Calculated properties

* tetragonal InPd₂Ti₂ in P4/mbm, no. 127: r²SCAN absorption of a small sphere in water (400 to 700 nm) 16 μm²/μm³, absorption of a small sphere in water (700 to 1350 nm) 4.0 μm²/μm³
* Sr2(OH)2ICl in P3m1: r²SCAN electrons per atom (filled shells, O 2p) 5.2, band centre from the valence band top (filled shells, O 2p) -2.93 eV, electrons per atom (filled shells, H 1s) 0.3, band centre from the valence band top (filled shells, H 1s) -5.60 eV, electrons per atom (filled shells, I 5p) 5.7, band centre from the valence band top (filled shells, I 5p) -1.32 eV